First-principles data

hexagonal CaPt₂Zn₃ (P6/mmm) | DFT (r2SCAN) | spectral width of the indefinite-permittivity range 0.00 eV | average interband dielectric loss factor ε″ over the 800–2500 nm band 28